| crystal | space group | case | theory | result |
|---|---|---|---|---|
| MgRh2B2 | I4/mmm | - | PBEsol+DMFT | maximum long-time d-shell magnetic moment in the paramagnetic phase 0.000 μ_B; max. d-shell μ_inst 1.186 μ_B; ratio of the quasiparticle effective mass to the band mass 1.039 |
| full-Heusler Co2MnGe | - | uniaxial strain ε = +0.8% along [111] | PBEsol+DMFT | maximum long-time d-shell magnetic moment in the paramagnetic phase 3.414 μ_B; max. d-shell μ_inst 3.592 μ_B |
| intermetallic CaHgNi4 | F-43m | - | PBEsol+DMFT | maximum long-time d-shell magnetic moment in the paramagnetic phase 0.233 μ_B; max. d-shell μ_inst 0.978 μ_B; ratio of the quasiparticle effective mass to the band mass 1.976 |
| HfNb2C2 (hafnium niobium carbide) | R-3m | - | PBEsol+DMFT | maximum long-time d-shell magnetic moment in the paramagnetic phase 0.000 μ_B; max. d-shell μ_inst 1.668 μ_B; ratio of the quasiparticle effective mass to the band mass 1.058 |
| intermetallic V3Cu | Cmmm | under an applied pressure of 10 GPa | PBEsol+DMFT | maximum long-time d-shell magnetic moment in the paramagnetic phase 0.188 μ_B; max. d-shell μ_inst 1.891 μ_B; ratio of the quasiparticle effective mass to the band mass 1.236 |
| AuMnO2 (gold manganese oxide) | C2/m | cell parameters taken from AgMnO2 | PBEsol+DMFT | maximum long-time d-shell magnetic moment in the paramagnetic phase 3.907 μ_B; max. d-shell μ_inst 3.983 μ_B |
| Hf2TiNbN (hafnium titanium niobium nitride) | P4/mmm | - | PBEsol+DMFT | maximum long-time d-shell magnetic moment in the paramagnetic phase 0.127 μ_B; max. d-shell μ_inst 1.768 μ_B; ratio of the quasiparticle effective mass to the band mass 1.095 |
| intermetallic HfMnAu4 | C2/m | [010]–[100] shear strain: +1.5% | PBEsol+DMFT | maximum long-time d-shell magnetic moment in the paramagnetic phase 3.932 μ_B; max. d-shell μ_inst 4.014 μ_B |
| ordered W0.5Mo0.5O2 | Cmmm | - | PBEsol+DMFT | maximum long-time d-shell magnetic moment in the paramagnetic phase 0.235 μ_B; max. d-shell μ_inst 1.688 μ_B; ratio of the quasiparticle effective mass to the band mass 1.185 |
| CoK2F2Br2 | C2/m | - | PBEsol+DMFT | maximum long-time d-shell magnetic moment in the paramagnetic phase 2.951 μ_B; max. d-shell μ_inst 2.964 μ_B |
| MoTiS3Te | P3m1 | - | PBEsol+DMFT | maximum long-time d-shell magnetic moment in the paramagnetic phase 0.136 μ_B; max. d-shell μ_inst 1.765 μ_B; ratio of the quasiparticle effective mass to the band mass 1.111 |
| rhodium vanadate | I41md | cell parameters taken from RhTaO4 | PBEsol+DMFT | maximum long-time d-shell magnetic moment in the paramagnetic phase 0.033 μ_B; max. d-shell μ_inst 1.420 μ_B |
| intermetallic RhPt2Sn | P4/mmm | uniaxial strain ε = -2.4% along [110] | PBEsol+DMFT | maximum long-time d-shell magnetic moment in the paramagnetic phase 0.123 μ_B; max. d-shell μ_inst 1.200 μ_B; ratio of the quasiparticle effective mass to the band mass 1.105 |
| AlB2-type MnB2 | P6/mmm | - | PBEsol+DMFT | maximum long-time d-shell magnetic moment in the paramagnetic phase 1.819 μ_B; max. d-shell μ_inst 2.501 μ_B |
| Ta2VCN2 | Ama2 | - | PBEsol+DMFT | maximum long-time d-shell magnetic moment in the paramagnetic phase 0.130 μ_B; max. d-shell μ_inst 1.707 μ_B; ratio of the quasiparticle effective mass to the band mass 1.122 |
| intermetallic Mn3Mo | Immm | -0.8% isotropic strain within the (001) plane | PBEsol+DMFT | maximum long-time d-shell magnetic moment in the paramagnetic phase 1.452 μ_B; max. d-shell μ_inst 2.404 μ_B; ratio of the quasiparticle effective mass to the band mass 2.699 |